Simulation summary

Ag2InGaTe4 (No. 121), free carriers (electrons) by HSE06 + SOC => Seebeck coefficient (1e+18 cm⁻³ doping, 900 K) -284 μV K⁻¹, Seebeck coefficient (1e+19 cm⁻³ doping, 900 K) -244 μV K⁻¹, Seebeck coefficient (1e+20 cm⁻³ doping, 900 K) -137 μV K⁻¹